Computed values

CuHfMo (P4/nmm, No. 129) by r²SCAN => mean Bader basin volume (Hf) 14.3 Å³, mean Bader basin volume (Mo) 18.7 Å³, mean Bader basin volume (Cu) 15.3 Å³
AuGa3La (Cmcm, No. 63) by r²SCAN => mean Bader basin volume (La) 22.8 Å³, mean Bader basin volume (Au) 25.6 Å³, mean Bader basin volume (Ga) 18.0 Å³